First-principles data

an extra Na atom in amorphous Zr2Al2O7, Fermi level at mid-gap; HSE06 on r2SCAN geometries (remark: not checked against measurements; a learned potential made the glass); thermodynamically stable charge state 1 e